Calculated properties

formula, case, functional, remark, result
"OH-terminated a-SiO2, 4.1 OH/nm²", "etch step (*O)2Si(OH)2 + HF(g) → (*O)SiF(OH)2 + *OH (HF breaking the Si-O back bond), at a site where one Si atom starts bonded to O at 1.60, O at 1.63, O at 1.64, O at 1.64 Å, 1.45 nm² cell", HSE06-D3(BJ)//r2SCAN+rVV10, "not checked against measurements; one patch of a glass that a learned potential made; one site of one small amorphous model; the surface is metastable, as it has a lower form", binding energy of the reactant on the surface before reaction (negative if bound) -0.57 eV
underdense amorphous InGaZnO4 of density 5.53 g/cm³, "In atom (bonded to 6 O at 2.11 to 2.25 Å), defect-free, quenched sample 7", LAK on r2SCAN geometries, "such values missed their lab check, which had only other elements; a learned potential made the glass", C_Q (e²qQ/h) of ¹¹⁵In -109 MHz